First-principles data

DFT (r2SCAN) gives monoclinic Y6P3Se2S in #12 an average volume of yttrium atoms by Bader partitioning of 15.4 Å^3, an average volume of phosphorus atoms by Bader partitioning of 30.4 Å^3, an average volume of selenium atoms by Bader partitioning of 31.7 Å^3 and an average volume of sulfur atoms by Bader partitioning of 29.3 Å^3.